Formula	System	Functional	Remark	Result
clean Si0.5Ge0.5(001)-2×1	reaction PH3(g) → PH2* + H* (dissociative adsorption) at the two atoms of one dimer (bare Si and bare Si), 2.46 nm² cell	HSE06-D3(BJ)//r²SCAN+rVV10	r2SCAN+rVV10 missed its lab check on barriers; one random arrangement of the alloy	barrier height referenced to the adsorbed state 0.92 eV; ETS − E(separated reactants) -0.56 eV; reverse barrier 1.79 eV
otherwise clean silicon(001)-2×1, strained by −1.5% in-plane	reaction SiH2Cl* → SiHCl* + H* (decomposition of an adsorbed fragment; the group's H moves to a surface Si atom that is three or more bonds from its site, and its Si atom bonds to a surface Si atom that is two bonds from its site) at the two atoms of one dimer (Si-SiH2Cl and Si-Cl), in-plane supercell area 2.29 nm²	rev-vdW-DF2//r²SCAN+rVV10	r2SCAN+rVV10 missed its lab check on barriers; a lower path may exist	barrier height 1.49 eV; reverse barrier 2.24 eV
α-cristobalite SiO2(101) with 4.9 single silanols per nm²	reaction O-H* + SiH2(NEt2)2 → O-SiH2(NEt2)* + HNEt2 (first ligand exchange), 1.63 nm² cell	ωB97M-V//r²SCAN+rVV10	r2SCAN+rVV10 missed its lab check on barriers	barrier height referenced to the adsorbed state 0.23 eV; ETS − E(separated reactants) -0.81 eV; activation energy of the reverse reaction starting from the adsorbed products 0.66 eV; maximum uphill energy along the full pathway through desorption, from any state to any later one 0.45 eV
monoclinic ZrO₂(1̄11), hydroxylated (4.5 bridging OH per nm²)	reaction C6H6N* + H* → aniline at a full inhibitor layer of aniline (bound by aniline + OH* → C6H6N* + H2O; 2.3 per nm²), in-plane cell area 1.33 nm²	r²SCAN+rVV10	this method missed its lab check on layers' densities and losses	activation energy Ea 0.33 eV; reaction energy to the adsorbed products -0.10 eV; reaction energy with products at infinite separation 1.62 eV; ΔE_des (gaseous product) 1.73 eV
a-HfO₂ with 6.7 F/nm²	etch step *HfF4 + HF(g) → *HfF4-F + H (on 1 O) (HF splitting its H-F bond), initial first coordination shell of one Hf: O at 1.96, 2.03, 2.03 Å and F at 2.16, 2.18, 2.25, 2.43 Å, in-plane cell area 1.19 nm²	ωB97M-V//r²SCAN+rVV10	not checked against measurements; a barrierless path may exist; a higher saddle may lie on the way; one patch of a glass that a learned potential made; one site of one small amorphous model; the saddle covers only a later part of the step; the surface is metastable, as it has a lower form	E(TS) − E(adsorbed state) 0.26 eV; ETS − E_separated reactants -0.77 eV
amorphous Si₃N₄ surface with 4.3 NH₂ nm⁻² and 4.3 NH nm⁻²	reaction N-H* + Ru(chd)(CO)3 → N-Ru(CO)3(chd·H)* (Ru(chd)(CO)3 = tricarbonyl(1,3-cyclohexadiene)ruthenium), in-plane cell area 1.16 nm²	optB88-vdW//r²SCAN+rVV10	r2SCAN+rVV10 missed its lab check on barriers; a lower path may exist; its edge-sharing tetrahedra may be unusually reactive; one patch of a glass that a learned potential made; the slab has a lower form	surface reaction barrier starting from the adsorbed state 2.29 eV; energy of the transition state with respect to the separated reactants 1.37 eV
H-terminated Ge(001)-(2×1)	reaction Si3H8(g) + H* → SiH3* + Si2H6(g) (exchange with a surface group; the molecule's Si atom gives one of its own H atoms to the leaving group, and takes the surface's) at a surface Ge atom, in-plane supercell area 2.56 nm²	ωB97M-V//r²SCAN+rVV10 with a CCSD(T) cluster correction	not checked against measurements; a higher saddle may lie on the way	barrier height referenced to the adsorbed state 2.04 eV; ETS − E(separated reactants) 1.44 eV; activation energy of the reverse reaction starting from the adsorbed products 2.21 eV; maximum uphill energy along the full pathway through desorption, from any state to any later one 2.04 eV